formula & space group & functional & result \\
\hline
TlCmTe2 & R-3m, no. 166 & r2SCAN+rVV10 & average QTAIM atomic volume of Tl 32.2 Å^3; ⟨V_Bader⟩(Cm) 22.3 Å^3; average QTAIM atomic volume of Te 43.1 Å^3 \\
CaAl3Ge & I4mm, no. 107 & r2SCAN & average QTAIM atomic volume of Ca 14.9 Å^3; average QTAIM atomic volume of Al 17.6 Å^3; average QTAIM atomic volume of Ge 34.4 Å^3 \\
SrPuRuO6 & P-31c & r2SCAN+U & average QTAIM atomic volume of Sr 17.8 Å^3; average QTAIM atomic volume of Pu 15.2 Å^3; average QTAIM atomic volume of Ru 10.0 Å^3; average QTAIM atomic volume of O 15.4 Å^3 \\
BaAl5 & P6/mmm & r2SCAN & average QTAIM atomic volume of Ba 26.4 Å^3; average QTAIM atomic volume of Al 20.8 Å^3 \\
CrTi3Te6 & R-3, no. 148 & r2SCAN & average QTAIM atomic volume of Cr 13.0 Å^3; average QTAIM atomic volume of Ti 11.5 Å^3; average QTAIM atomic volume of Te 35.8 Å^3 \\
Sc3AuZn & Cmcm, no. 63 & r2SCAN & average QTAIM atomic volume of Sc 14.0 Å^3; average QTAIM atomic volume of Au 32.3 Å^3; average QTAIM atomic volume of Zn 24.2 Å^3 \\
Hf4AlGe7 & I-4m2, no. 119 & r2SCAN & average QTAIM atomic volume of Hf 14.5 Å^3; average QTAIM atomic volume of Al 12.2 Å^3; average QTAIM atomic volume of Ge 20.3 Å^3 \\
Rb2NaBP2 & C2/m, no. 12 & r2SCAN+rVV10 & average QTAIM atomic volume of Rb 30.2 Å^3; average QTAIM atomic volume of Na 10.7 Å^3; average QTAIM atomic volume of B 19.0 Å^3; average QTAIM atomic volume of P 40.2 Å^3 \\
Sr8SbAs5 & I-4 & r2SCAN+rVV10 & average QTAIM atomic volume of Sr 20.6 Å^3; average QTAIM atomic volume of Sb 49.2 Å^3; average QTAIM atomic volume of As 43.1 Å^3 \\
C16H14OS & Pc, no. 7 & r2SCAN+rVV10 & average QTAIM atomic volume of C 10.5 Å^3; average QTAIM atomic volume of H 6.6 Å^3; average QTAIM atomic volume of O 14.6 Å^3; average QTAIM atomic volume of S 26.4 Å^3 \\
Cs2BaTlSb2 & Pmc21, no. 26 & r2SCAN+rVV10 & average QTAIM atomic volume of Cs 39.0 Å^3; average QTAIM atomic volume of Ba 30.6 Å^3; average QTAIM atomic volume of Tl 33.7 Å^3; average QTAIM atomic volume of Sb 50.8 Å^3 \\
ZrIrSn & P-62m, no. 189 & r2SCAN & average QTAIM atomic volume of Zr 14.0 Å^3; average QTAIM atomic volume of Ir 24.6 Å^3; average QTAIM atomic volume of Sn 19.2 Å^3 \\
In2O3 & Pnma, no. 62 & r2SCAN & average QTAIM atomic volume of In 11.6 Å^3; average QTAIM atomic volume of O 12.0 Å^3 \\
BaEr2Se4 & Pnma, no. 62 & r2SCAN+rVV10 & average QTAIM atomic volume of Ba 26.5 Å^3; average QTAIM atomic volume of Er 15.7 Å^3; average QTAIM atomic volume of Se 34.5 Å^3 \\
CaIn2Bi3 & C2/c, no. 15 & r2SCAN+rVV10 & average QTAIM atomic volume of Ca 15.0 Å^3; average QTAIM atomic volume of In 26.9 Å^3; average QTAIM atomic volume of Bi 35.2 Å^3 \\
NaMn6(P3O10)(P2O7)2 & P21/m & r2SCAN+U & average QTAIM atomic volume of Na 10.3 Å^3; average QTAIM atomic volume of Mn 10.4 Å^3; average QTAIM atomic volume of P 2.8 Å^3; average QTAIM atomic volume of O 14.9 Å^3 \\
K4CuNi3F12 & I4/mmm, no. 139 & r2SCAN+U & average QTAIM atomic volume of K 17.2 Å^3; average QTAIM atomic volume of Cu 8.5 Å^3; average QTAIM atomic volume of Ni 8.5 Å^3; average QTAIM atomic volume of F 13.0 Å^3 \\
Pr2Mo2C3 & P21/c, no. 14 & r2SCAN & average QTAIM atomic volume of Pr 20.0 Å^3; average QTAIM atomic volume of Mo 15.5 Å^3; average QTAIM atomic volume of C 13.9 Å^3 \\
ScAg2In & P63/mmc & r2SCAN & average QTAIM atomic volume of Sc 12.7 Å^3; average QTAIM atomic volume of Ag 22.7 Å^3; average QTAIM atomic volume of In 22.8 Å^3 \\
In3AlTe4 & Pmn21, no. 31 & r2SCAN+rVV10 & average QTAIM atomic volume of In 27.1 Å^3; average QTAIM atomic volume of Al 9.3 Å^3; average QTAIM atomic volume of Te 42.8 Å^3 \\
VAs & Cmcm, no. 63 & r2SCAN & average QTAIM atomic volume of V 10.6 Å^3; average QTAIM atomic volume of As 22.1 Å^3 \\
Ca2MnAs2 & Cmc21 & r2SCAN & average QTAIM atomic volume of Ca 14.8 Å^3; average QTAIM atomic volume of Mn 15.7 Å^3; average QTAIM atomic volume of As 38.4 Å^3 \\
Pd4PtBi2 & C2/m, no. 12 & r2SCAN & average QTAIM atomic volume of Pd 17.1 Å^3; average QTAIM atomic volume of Pt 18.5 Å^3; average QTAIM atomic volume of Bi 20.2 Å^3 \\
Sr2Ca2Pd3 & C2/m & r2SCAN & average QTAIM atomic volume of Sr 22.1 Å^3; average QTAIM atomic volume of Ca 15.9 Å^3; average QTAIM atomic volume of Pd 37.7 Å^3 \\